DFT results

According to WC, HfMoSe₄ (space group Cmmm, No. 65) has a mean density of states in a window of roughly ±0.2 eV centred on E<sub>F</sub> of 0.756 states/eV per atom. According to PET-OMat-S (machine-learned potential), In<sub>2</sub>AlPAs<sub>2</sub> (space group Imm2) (shear strain of +1.5% between the [010] and [001] directions) has an E<sub>strained</sub> − E<sub>unstrained</sub> of 0.768 meV per atom and a stress in shear of 0.623 GPa. According to rev-vdW-DF2, Bi<sub>3</sub>SbTe<sub>6</sub> (space group Pm) ([100] axis strained uniaxially by -1.2%) has an E<sub>strained</sub> − E<sub>unstrained</sub> of 0.717 meV per atom and a σ (uniaxial, tension positive) of -0.549 GPa. According to LDA, Au<sub>2</sub>In (space group I4/mmm) has a mean density of states in a window of roughly ±0.2 eV centred on E<sub>F</sub> of 0.334 states/eV per atom. At the GFN1-xTB (tight binding) level, wurtzite SiC ((0001) biaxial strain, ε = -1.5%) shows a minimum optical phonon frequency ω<sub>min</sub> at the Γ point (imaginary modes negative) of 235.1 1/cm. According to GGA-PBE, Sc<sub>6</sub>InAlN<sub>8</sub> (space group Pmmm) ([100] axis strained uniaxially by -1.5%) has a maximum first-shell Al–neighbour separation r<sub>max</sub> of 2.200 Å and an average transverse strain of 0.321 %. According to GGA-PBEsol, AuSn8Sb (space group C222) (+0.75% biaxial strain in the (010) plane) (remark: doubtful: the k-mesh, or the interpolation on it, may be too coarse) has a shortest center-to-vertex distance in the Sb coordination polyhedron of 3.086 Å and a maximum first-shell Sb–neighbour separation r<sub>max</sub> of 3.187 Å. According to rSCAN, TiNi (space group P4/nmm) (under 7.5 GPa) has a mean density of states in a window of roughly ±0.2 eV centred on E<sub>F</sub> of 1.008 states/eV per atom and an avg. Fermi velocity v<sub>F</sub> of 2.456 10⁵ m/s. At the GGA-PBEsol level, NiAu (space group C2/m) (-3% biaxial strain in the (100) plane, other dimensions held) shows a mean density of states in a window of roughly ±0.2 eV centred on E<sub>F</sub> of 1.130 states/eV per atom, a spin polarization around the Fermi energy of -53.38 %, a largest single-site spin moment (m<sub>max</sub>) of 0.284 μB and an average in-plane stress (σ<sub>xx</sub> + σ<sub>yy</sub>)/2 (tensile > 0) of -16.46 GPa. According to GGA-PBE, NbWVSi6 (space group I4mm) has an average volume per atom of 14 Å3/atom. According to PET-MAD-S 1.6 (machine-learned potential), Ge3Si (space group C2/m) (-2% biaxial strain in the (001) plane) has a minimum optical phonon frequency ω<sub>min</sub> at the Γ point (imaginary modes negative) of 67.07 1/cm. At the r²SCAN level, rock-salt RbBr shows a static dielectric constant κ of 5. In experiments on RbBr (Fm-3m), the static permittivity is 5 (rock salt). At the GGA-PBE level, B<sub>2</sub>NAs (space group R3m) shows a calculated bandgap energy of 0.0 eV. At the PW91 level, ordered Ta<sub>0.5</sub>Nb<sub>0.5</sub>C (space group P-6m2) ((0001) biaxial strain, ε = -0.8%) shows an average volume per atom of 11 Å3/atom. At the MACE-MPA-0 (machine-learned potential) level, MnFe<sub>5</sub>Se<sub>6</sub> (space group P-3m1) ((0001) biaxial strain, ε = -1.2%) shows an average volume per atom of 16 Å3/atom. According to r²SCAN, ZrSiO<sub>4</sub> (space group P2) (remark: doubtful) has an enthalpy of formation of -3.2 eV atom⁻¹. When ZrSiO4 (phase not stated) is measured, the formation enthalpy is -2023.8 kJ/mol, or -3.4959 eV/atom (298 K). According to LDA, CaZnO<sub>2</sub> (space group I4<sub>1</sub>/amd) has a calculated minimum direct energy gap of 3.066 eV. At the PET-OMat-S (machine-learned potential) level, SnSi<sub>5</sub> (space group I-4m2) shows an enthalpy of formation of 0.1 eV atom⁻¹. According to GGA-PBEsol, NiAg<sub>2</sub>Zn (space group P4/mmm) has a bulk modulus of 141 GPa. At the HSE03 level, Mg<sub>2</sub>Pb<sub>3</sub>Se<sub>5</sub> (space group I4/mmm) ([100] axis strained uniaxially by -1.6%) shows a calculated bandgap energy of 0.8 eV. At the GGA-PBE level, a freestanding sheet of Pd<sub>5</sub>AlI<sub>2</sub> (in-plane uniaxial ε = -1.5%, ⊥ shortest lattice translation) shows a calculated bandgap energy of 0.0 eV. At the GFN1-xTB (tight binding) level, ordered Ge<sub>0.125</sub>Si<sub>0.875</sub> (space group P-43m) shows an average volume per atom of 22 Å3/atom. According to GGA-PBE, Ni (remark: doubtful) has a net magnetization of 0.6 Bohr magnetons per atom. In experiments on it, the saturation moment per atom is 0.6 μB (fcc). At the GGA-PBEsol level, Pb<sub>2</sub>SnCd<sub>2</sub>S<sub>5</sub> (space group R3m) shows a crystal density of 6.680 g/cc, an average nearest-neighbor distance ⟨d<sub>NN</sub>⟩ of 2.797 Å, a lattice constant a of 4.020 Å, a c-axis lattice parameter of 48.92 Å and a mean distance between the cadmium site and the 6 closest atoms of 2.737 Å.